Calculated properties

InGaZnO4 in the amorphous state, Ga atom (bonded to 4 O; 3.55 Å from the defect) at interstitial H (charge +1; as a hydroxyl; nearest metals In at 2.6 Å, In at 2.7 Å, Ga at 3.0 Å, Ga at 3.0 Å and Zn at 3.4 Å) by LAK on r2SCAN geometries (remark: such values missed their lab check; a learned potential made the glass) => ⁷¹Ga QCC (C_Q) -8.7 MHz
amorphous Ga2O3, Ga atom (bonded to 5 O; 3.22 Å from the defect) at an O vacancy (charge +2; the missing O was bonded to 3 Ga; nearest metals Ga at 2.6 Å, Ga at 2.8 Å, Ga at 2.8 Å, Ga at 3.0 Å and Ga at 3.2 Å) by HSE06 on r2SCAN geometries (remark: such values missed their lab check; a learned potential made the glass) => ⁷¹Ga QCC (C_Q) -8.0 MHz